DFT results

RPBE predicts that the N interstitial (N<sub>i</sub>) in Al<sub>3</sub>Ni (space group Pnma) (remark: not checked against measurements) has a defect formation energy relative to the lowest-energy N site at the Al-rich limit where a native defect becomes spontaneous of 0.76 eV, a defect formation energy relative to the lowest-energy N site at the Ni-rich limit where a native defect becomes spontaneous of 0.00 eV and a formation energy relative to the most stable N site, at the midpoint of the chemical potential range of 0.00 eV.